Formula, Space group, System, Functional, Remark, Result
O vacancy with added NH near the interface of SiO2 on the polar faces of 4H-SiC (model 3), -, "0.8 Å from interface 1 on the amorphous SiO₂ side, Si-face (0001) 4H-SiC/SiO₂ interface", HSE06, one site in one model; a metastable level; the passivant doesn't stay bonded at the defect; includes a wider rearrangement of the stack; its rebonding leaves an atom further out short of a bond; this method missed its lab check, "ε(+2/+1) − E_VBM, 4H-SiC 0.13 eV"
H-terminated Ge(111) (one H per surface Ge atom), -, "etch step (*Ge)3GeH + NF2(g) → (*Ge)3Ge• + NHF2(g) (NF2• taking H), cell area 1.25 nm²", HSE06-D3(BJ)//r2SCAN+rVV10, this method missed its lab check on barriers; semilocal DFT tends to lower or remove radicals' barriers, energy barrier from the adsorbed reactants to the transition state 0.35 eV; TS energy relative to isolated reactants 0.26 eV; activation energy of the reverse reaction starting from the adsorbed products 0.61 eV; overall activation barrier including desorption (largest uphill energy difference from any state to a later one) 0.35 eV
free-standing (111) slab of nonpolar orthorhombic (Pbcn) HfO₂ with 5 cation layers, -, "orientation given for a 4.9 × 5.7 × 5.2 Å bulk cell, each surface carrying 2 adsorbed H₂O per 48 Å²", r2SCAN+rVV10, not checked against measurements; it may have no barrier to the lower form; sensitive to the arrangement of H; only metastable, magnitude of the vacuum-level offset between the two faces 0.00 eV
rutile O₂Sn, "P4₂/mnm, #136", "tantalum-vacancy pair (Ta_Sn–V_Sn), charge -2, spin 1/2, about C1 symmetry, nucleus: O with 2 Sn at 2.07 to 2.10 Å, with the most spin", HSE06, -, oxygen-17 hyperfine interaction tensor eigenvalue closest to zero 81.6 MHz; principal component of A(¹⁷O) with the second-largest magnitude 85.7 MHz; largest-magnitude principal value of the ¹⁷O hyperfine tensor -317 MHz; core correction A1c to the ¹⁷O Fermi-contact hyperfine coupling 114 MHz
monoclinic Ga₂O₃, -, "sulfur on the oxygen site, O site type: 3 × Ga at mean 1.91 Å, spin polarization 1 μB at q = +1 and 0 μB at q = 0", r2SCAN + one-dimensional multiphonon theory with HSE06 coupling, "one charge is never the lowest (negative U); other routes probably dominate; such values missed their lab check badly, and real capture can be far faster", direct MPE electron capture cross section at 300 K (initial charge +1) 2.1e-23 cm²
homogeneous gas reaction in which TiI₄ and In(CH₃)₃ swap ligands to yield Ti(CH₃)I₃ and In(CH₃)₂I, -, -, r2SCAN-D4//ωB97X-D3(BJ), "not checked against measurements; part of the path wasn't followed, so the barrier may be higher", enthalpy barrier at 298 K for the singlet channel relative to the free reactants 11.0 kJ/mol
gas-phase ion-pair formation e⁻ + CF3CHFCF3 → i-C3F7⁺ + H⁻ + e⁻, -, "parent molecule: 1,1,1,2,3,3,3-heptafluoropropane", CCSD(T)//ωB97X-D3(BJ), not checked against measurements, thermodynamic threshold (T = 0 K) 13.69 eV
"Ge:Cd (Fd-3m, [Cd] = 6.8×10²⁰ cm⁻³, 1.56% of Ge sites)", -, "periodically doped with neutral impurities, r2SCAN cell parameters from before doping, excluding SOC, CB edge read at the L point", LAK on r2SCAN geometries, not checked against measurements, number of valence-band holes per acceptor 2
cubic Mo, "Im-3m, #229", "Mn_Mo–Mn_Mo defect pair, 108-site supercell, 2.78 Å apart, on lattice sites 2.73 Å apart, sharing no host neighbours, parallel moments", r2SCAN, -, change in relaxation volume upon pair formation -0.2 Å³; largest displacement among the host lattice atoms 0.04 Å; q_Bader(Mn) 0.23 e; closest Mn-Mo contact 2.72 Å; displacement of Mn from the ideal lattice site 0.02 Å
C on O's site near the interface of amorphous HfO2 on amorphous InGaZn4O7, -, 6.2 Å into the amorphous InGaZn4O7 from interface 1, TASK, one site in one model; shallow levels aren't counted; includes a wider rearrangement of the stack, stable charge state q for any EF in the a-InGaZn₄O₇ gap 6 e
surface reaction N₂H₄* → NH₂NH* + H* over Rh(111) at a Me-amd coverage of 2.5 per nm², -, "1.57 nm² cell, Me-amd: N,N'-dimethylacetamidinate", harmonic transition-state theory on rev-vdW-DF2, this method missed its lab check on clean surfaces' barriers, "log10 of the forward rate constant in s⁻¹ at 200 °C 6.4; log10 of the forward rate constant in s⁻¹ at 300 °C 7.5; log10 of the forward rate constant in s⁻¹ at 400 °C 8.3; log10(k_rev/s⁻¹) at 300 °C, per site at unit coverages 3.6"
periclase (MgO), -, "aluminum-nitrogen pair (Al_Mg–N_O), lowest formation energy configuration for each q", HSE06, not checked against measurements, "charge-state +1 relaxation volume, Fermi level pinned to the valence band edge -0.7 Å³; relaxation volume for q = +1, EF at the CBM 9.6 Å³"